Computed values

## Hf5Nb3C8 (P4/mmm), P substituting for C (site 5 of 5), 12.5% P
DFT (PBE) results
electronic DOS in a window of about ±0.4 eV centered on the Fermi energy: 0.274 states/eV per atom

## TiNiCu (I4mm), neutral Ti-on-Cu antisite, 27-atom cell, from the pure elements
DFT (PBE) results
ΔEf: 1.5 eV

## CGeSi3 (Cm, #8)
SevenNet-0 (machine-learned potential) results
compression modulus: 88 GPa

## B6Mg3Ni18Pt2 (Immm, #71), closely spaced impurity pair
r2SCAN meta-GGA results
remark: doubtful
electronic DOS in a window of about ±0.4 eV centered on the Fermi energy: 0.684 states/eV per atom

## Ga2MgSc2(100) surface (P4/mbm, #127), d_slab = 7.2 Å
r2SCAN meta-GGA results
remark: doubtful: it includes the strain energy of another functional's geometry
surface energy per unit area: 1.6 J/m^2

## B1 aluminum nitride, Sn(Al), site fraction 1/16
DFT (PBE) results
unit cell dimension a: 4.140 Å
average bond length at the dopant site (6 nearest neighbors): 2.212 Å
volume change per atom: 5.474 %

## CSi4 (I-4m2, #119), Sb(Si) (site 5 of 5), Sb doping level: 2.5%
r2SCAN meta-GGA results
unit cell dimension a: 3.537 Å
unit-cell edge length c: 25.48 Å
average bond length at the dopant site (4 nearest neighbors): 2.471 Å
volume change per atom: 1.216 %

## AgAl4Ni3 (R-3m, #166)
DFT (PBE) results
electronic DOS in a window of about ±0.4 eV centered on the Fermi energy: 0.441 states/eV per atom
shear modulus (VRH average): 60.59 GPa
E_Hill: 157.3 GPa
elastic constant C11: 200.4 GPa
elastic constant C12: 90.93 GPa
elastic constant C13: 76.25 GPa